We ran r2SCAN+SOC on Se incorporated on the N sublattice in Z-phase NbCrN (1 out of 8) and found that its density of states within about 0.4 eV of the Fermi level is 0.412 states/eV per atom.
We ran HSE on Pa3P4 (I-43d) and found that its density of states within about 0.4 eV of the Fermi level is 0.773 states/eV per atom.
When the neutral O interstitial in tetragonal Ca₂Ir₄NiP₃ (P-4m2) (simulation box of 30 atoms) is calculated with HSEsol, the density of states within about 0.4 eV of the Fermi level is 0.410 states/eV per atom.
When Pt incorporated on the Ag sublattice in tetragonal BaAgIn₆ (P4/mmm) (1 out of 4) is calculated with GGA-PBEsol, the density of states within about 0.4 eV of the Fermi level is 0.342 states/eV per atom.
When tetragonal CoPtZn₂ (P4/mmm) is calculated with r²SCAN, the density of states within about 0.4 eV of the Fermi level is 0.293 states/eV per atom, the spin polarisation near the Fermi level is -16.45 % and the largest spin moment on one atom is 1.690 μB.
When cubic Cr₃Pd (Pm-3n) is calculated with revTPSS, the density of states within about 0.4 eV of the Fermi level is 1.382 states/eV per atom.
We ran GFN1-xTB (tight binding) on a neutral S-site vacancy (next to 2 Ti and 1 W) in orthorhombic W₂TiMoS₈ (Pmm2) (simulation box of 24 atoms) (remark: doubtful: it relaxed to a cell whose proportions differ from the given one's by over 8%) and found that its density of states within about 0.4 eV of the Fermi level is 0.406 states/eV per atom.
When neutral antisite Ga on the Au sublattice (site 2 of 3) in tetragonal Sr₂Au₄Zn₃Ga (P-4m2) (simulation box of 30 atoms) is calculated with r²SCAN, the density of states within about 0.4 eV of the Fermi level is 0.390 states/eV per atom.
We ran HSEsol on a neutral Ni vacancy in SrMoNiP2 (I-4m2) (25-atom cell) and found that its density of states within about 0.4 eV of the Fermi level is 0.358 states/eV per atom.
When hexagonal Rh₂Al₅ (P6₃/mmc) is calculated with HLE17, the density of states within about 0.4 eV of the Fermi level is 0.187 states/eV per atom.
When Zn incorporated on the Pt sublattice in tetragonal La₂ScPt₂ (P4/mbm) (1 out of 12) is calculated with HSE, the density of states within about 0.4 eV of the Fermi level is 0.836 states/eV per atom.
We ran r2SCAN+rVV10 on Sc2PAs (P4/mmm) and found that its density of states within about 0.4 eV of the Fermi level is 0.108 states/eV per atom.
We ran DFT-LDA on Co incorporated on the Cu sublattice (site 2 of 5) in monoclinic Ag₄Cu₅ (Cm) (1 out of 20) and found that its density of states within about 0.4 eV of the Fermi level is 0.371 states/eV per atom, its spin polarisation near the Fermi level is -19.07 %, its net spin moment of the cell is 1.325 μB and its largest spin moment on one atom is 1.332 μB.
We ran HSE06+D3(BJ) on Sb incorporated on the Ta sublattice in rhombohedral TaS₂ (R-3m) (1 out of 8) and found that its density of states within about 0.4 eV of the Fermi level is 0.325 states/eV per atom.
We ran HSE on tetragonal HfTi₂In (P4/mmm) and found that its density of states within about 0.4 eV of the Fermi level is 0.802 states/eV per atom.
When rhombohedral Sc₄IrPt₂Zn (R-3m) is calculated with DFT-LDA, the density of states within about 0.4 eV of the Fermi level is 0.614 states/eV per atom.